{"compound": "LiYGeSe₄", "space_group": "Pnma, No. 62", "method": "r2SCAN+rVV10", "net spin moment [μB per atom]": 0.0}
{"compound": "NaZn₂AlO₄", "space_group": "Pmn2₁, No. 31", "method": "r²SCAN", "volume per atom [Å3/atom]": 12}
{"compound": "KNa₂Li₆Sb₃(010) slab", "space_group": "Immm, No. 71", "method": "r²SCAN", "surface formation energy [J m⁻²]": 0.4}
{"compound": "Cs₄Li₂SiAs₂Te₂", "space_group": "P2/c, No. 13", "method": "HSE06", "theoretical band gap [eV]": 1.9}
{"compound": "Ca₉Ni₈FeO₁₈", "space_group": "C2/m, No. 12", "method": "r2SCAN+U", "B_0 [GPa]": 154}
{"compound": "Ni₃Ge₂Si", "space_group": "P2₁/c, No. 14", "method": "r²SCAN", "modulus of rigidity [GPa]": 77}
{"compound": "Ba2AsF", "space_group": "P21/c", "method": "evGW0 from r2SCAN", "minimum direct band gap (evGW0) [eV]": 2.63}
{"compound": "In₃₀SnMoO₃₂", "space_group": "P4mm, No. 99", "method": "r²SCAN", "volume per atom [Å3/atom]": 18}
{"compound": "Ti4Ta2O13", "space_group": "P2/m", "method": "r²SCAN", "enthalpy of formation [eV per atom]": -3.2}
{"compound": "RhCu3H", "space_group": "P3m1", "method": "r²SCAN", "volume per atom [Å3/atom]": 10}
{"compound": "Mo₂C", "space_group": "Pnnm, No. 58", "method": "r²SCAN", "enthalpy of formation [eV per atom]": -0.1, "experimental value": "Mo2C (hexagonal, P63/mmc): formation enthalpy = -11 kcal/mol"}
{"compound": "Zr₂ReAl₃", "space_group": "P6₃/mmc, No. 194", "method": "r²SCAN", "mean formation energy of a set of vacancies [eV]": 2.74}
{"compound": "Pt4InGe3", "space_group": "Cmc21", "method": "r²SCAN", "enthalpy of formation [eV per atom]": -0.5}
{"compound": "Tl₃Hf₂Zr₄N₄", "space_group": "P-6m2, No. 187", "method": "r²SCAN", "net spin moment [μB per atom]": 0.0}
{"compound": "spinel Y₂ZnSe₄", "method": "r2SCAN+rVV10", "density ρ [g cm⁻³]": 4.99, "decomposition energy (negative if stable) [meV per atom]": 47, "cohesive energy (E_coh) [eV per atom]": 4.77}
{"compound": "HgBe₃Te₄", "space_group": "P6₃mc, No. 186", "method": "r2SCAN+rVV10", "decomposition energy (negative if stable) [meV per atom]": 40}
{"compound": "CaWN₂(10-10) slab", "space_group": "P6₃/mmc, No. 194", "method": "r2SCAN+rVV10", "surface formation energy [J m⁻²]": 2.5}
{"compound": "WMn2B4", "space_group": "Immm", "method": "PBEsol", "theoretical band gap [eV]": 0.0}
{"compound": "NaHf₂Nb₂Ge₂O", "space_group": "P4/nmm, No. 129", "method": "PBEsol", "net spin moment [μB per atom]": 0.0}
{"compound": "InAl2As3", "space_group": "Cc", "system": "(010) surface", "method": "HSE06, as a correction to r2SCAN+rVV10", "IP (HSE06, most stable facet) [eV]": 5.60, "HSE06 electron affinity [eV]": 3.54}
{"compound": "AgSbS₂", "space_group": "Pnma, No. 62", "system": "Pd replacing Ag (PdAg)", "method": "the study of a defect (r2SCAN+rVV10, along one configuration coordinate)", "room-temperature linewidth of the acceptor emission band [eV]": 0.28, "HR factor of the defect": 10.6}
{"compound": "rutile HfO2", "space_group": "P42/mnm", "method": "r²SCAN", "density ρ [g cm⁻³]": 9.29, "decomposition energy (negative if stable) [meV per atom]": 44, "cohesive energy (E_coh) [eV per atom]": 7.81, "experimental value": "HfO2 (monoclinic, P21/c): cohesive energy = 7.6959 eV per atom (0 K); HfO2 (phase not stated): density = 10.108 g/cm³ (X-ray diffraction)"}
{"compound": "CsSrMg₂Sn₂", "space_group": "P4/nmm, No. 129", "method": "r2SCAN+rVV10", "enthalpy of formation [eV per atom]": -0.5}
{"compound": "Cd21NiSe22", "space_group": "P-1", "system": "(001) surface, no spin", "method": "r²SCAN", "remark": "perhaps lowered by a distortion", "surface formation energy [J m⁻²]": 0.4}
{"compound": "LiBS₂", "space_group": "I-42d, No. 122", "method": "r²SCAN", "B_0 [GPa]": 74}
{"compound": "CdGeN₂", "space_group": "I-42d, No. 122", "method": "HSE06+D3", "theoretical band gap [eV]": 2.2}
{"compound": "Gd2Bi4O9", "space_group": "Ibam", "method": "r²SCAN", "density ρ [g cm⁻³]": 8.31, "decomposition energy (negative if stable) [meV per atom]": 38, "cohesive energy (E_coh) [eV per atom]": 4.94}
{"compound": "Li4GeSe4", "space_group": "Pnma", "method": "the study of doping limits (r2SCAN+rVV10, against HSE06's band edges)", "p-type doping limit relative to the valence band maximum [eV]": 0.82, "n-type Fermi-level limit below E_C [eV]": 0.53, "lesser of the p-type doping limit above E_V and the n-type doping limit below E_C [eV]": 0.53}
{"compound": "Ba₅Pt₂Ga₂O₅", "space_group": "P4/nmm, No. 129", "method": "r²SCAN", "B_0 [GPa]": 89}
{"compound": "ZrMnSi", "space_group": "P4/nmm, No. 129", "method": "r²SCAN", "mean formation energy of a set of vacancies [eV]": 2.54}
{"compound": "RhVO₄", "space_group": "I4₁md, No. 109", "method": "r2SCAN+U", "density ρ [g cm⁻³]": 5.95, "decomposition energy (negative if stable) [meV per atom]": 20}
{"compound": "Pd2Al2Ge", "space_group": "P-3m1", "method": "r²SCAN", "volume per atom [Å3/atom]": 16}